Zn2HgCdO4 (space group R3m, No. 160) / HSE06 hybrid DFT / calculated bandgap energy: 0.48 eV